{"formula": "Si(110), with one H on each top Si atom, then modified (added H: 9.6 per nm²)", "case": "recoil ejection of SiH3 from the surface, kick along the outward normal to the group SiH3 as a whole, which has 1 Si-Si bond to the surface and whose Si lies 2.44 Å below the highest atom, 1.25 nm² cell at 0 K, one trajectory after a recoil of 8.292 eV", "xc": "r2SCAN molecular dynamics", "rise of the SiH3 (at 53.9 fs) [Å]": 3.52, "rise of the SiH3 (at 62.84 fs) [Å]": 4.04, "rise of the SiH3 (at 71.94 fs) [Å]": 4.54, "rise of the SiH3 (at 82.04 fs) [Å]": 5.05, "rise of the SiH3 (at 92.64 fs) [Å]": 5.53, "rise of the SiH3 (at 104.45 fs) [Å]": 6.02}